Simulation summary

monoclinic Mg2Cd3ZnS6 in P2/m, monoclinic, under uniaxial strain of -3% in the [001] direction | DFT (PBEsol) | energy relative to the unstrained cell 5.560 meV/atom | uniaxial stress, positive in tension -3.075 GPa
tetragonal ordered GaAs0.4Sb0.6 in I-4m2, tetragonal, +2.4% axial strain along [110] at fixed cross-section | DFT (PBEsol) | energy relative to the unstrained cell 3.856 meV/atom | uniaxial stress, positive in tension 2.103 GPa
monoclinic lanthanum oxyorthosilicate in C2/c, monoclinic, (001) in-plane biaxial strain of -1.5% | PET-OMat-S (machine-learned potential) | energy relative to the unstrained cell 3.320 meV/atom | mean in-plane stress, positive in tension -2.136 GPa
rhombohedral Al6C3N2 in R-3m, rhombohedral, under uniaxial strain of +0.5% in the [1-100] direction | DFT (PBEsol) | energy relative to the unstrained cell 0.176 meV/atom | uniaxial stress, positive in tension 1.122 GPa